Computed values

1. beta-brass (CuZn) (Pm-3m), (110) surface, 6.2 Å film: PBEsol specific surface energy 1.36 J/m2
2. TiMoSe2Te2 (P-6m2, No. 187), neutral vacancy on the Mo sublattice (V_Mo), 24-atom cell, from the pure elements: rev-vdW-DF2 formation energy E_f 4.77 eV